First-principles data

- niobium silicide Nb5Si3 (No. 69), Hf dopant on a Nb site (HfNb) (4-fold site), 1 in 20: GGA-PBEsol density of states within about 0.4 eV of the Fermi energy 0.394 states/eV per atom